Calculated properties

| compound | symmetry | theory | remark | magnetization M [μ_B/atom] |
|---|---|---|---|---|
| Cd2Ge2As3P | C2 | r2SCAN | - | 0.00 |
| double perovskite TaInCa2O6 | - | r²SCANh | - | 0.00 |
| tetragonal ZrYSb | I4/mmm | r2SCAN | the magnetic order is undecided | 0.11 |
| SnTe5 | P2/m | optB86b-vdW | - | 0.00 |
| monoclinic KSbS2 | P21/c | r²SCAN+rVV10 | - | 0.00 |
| monoclinic Ga3Sr3N5 | C2/c | r2SCAN | - | 0.00 |
| BaBi2O4 | C2/m | HSE06+D3 | - | 0.00 |
| PbBi2Nb2O9 | I4/mmm | r2SCAN | - | 0.00 |
| monoclinic TaFeCaSrO6 | P21 | r2SCAN | - | 0.00 |
| rhombohedral NiCaF6 | R-3 | r2SCAN | - | 0.00 |
| cubic InHfCu2 | Fm-3m | r2SCAN | - | 0.00 |
| 3R-RhCuO2 | - | r²SCAN+U+rVV10 | - | 0.00 |